DFT results

Calculations on PtNi9Ge2 (#123) with r²SCAN yield a magnetic moment at the Pt site of 0.34 Bohr magnetons. Calculations on NaMnMoF6 (P-31c) with r2SCAN+U yield a magnetic moment at the Mn site of 4.28 Bohr magnetons, a magnetic moment at the Mo site of 1.77 Bohr magnetons and a magnetic moment at the F site of 0.06 Bohr magnetons. Calculations on CsMnZrS3 (Cmcm) with r2SCAN+rVV10 yield a magnetic moment at the Mn site of 3.73 Bohr magnetons and a magnetic moment at the Zr site of -0.25 Bohr magnetons. Calculations on CrAgF6 (#2) with r2SCAN+U yield a magnetic moment at the Ag site of -0.57 Bohr magnetons and a magnetic moment at the Cr site of 1.57 Bohr magnetons. Calculations on C12H10CuN12 (#2) with r2SCAN+rVV10 yield a magnetic moment at the Cu site of 0.68 Bohr magnetons. Calculations on In2PtY6 (#189) with r²SCAN yield a magnetic moment at the Pt site of 0.05 Bohr magnetons and a magnetic moment at the In site of -0.09 Bohr magnetons. Calculations on PdCo4Ta (#216) with r²SCAN yield a magnetic moment at the Ta site of -0.44 Bohr magnetons and a magnetic moment at the Co site of 1.83 Bohr magnetons. Calculations on V6MnRu (Amm2) with r²SCAN yield a magnetic moment at the Mn site of 1.41 Bohr magnetons and a magnetic moment at the Ru site of 0.18 Bohr magnetons. Calculations on FeNi2 (C2/m) with r²SCAN yield a magnetic moment at the Fe site of 3.11 Bohr magnetons. With r²SCAN, we obtain for PdZn2Na3O6 (#12) a magnetic moment at the Zn site of 0.06 Bohr magnetons and a magnetic moment at the Pd site of 0.14 Bohr magnetons. With r²SCAN, we obtain for GaCaF6 (#225) a magnetic moment at the F site of 0.16 Bohr magnetons. Calculations on FeZr4Si (#124) with r²SCAN yield a magnetic moment at the Zr site of -0.19 Bohr magnetons and a magnetic moment at the Fe site of 2.32 Bohr magnetons.